## purple plague (AuAl$_2$) [Fm$\bar{3}$m, No. 225]
DFT (r2SCAN) results
luminous transmittance in daylight (200 nm film): 1 %
plasmonic FOM (−Re ε/Im ε) at 555 nm: 0.00
reflectance (555 nm): 22 %
polarization-dependent reflectance difference (555 nm): 0 points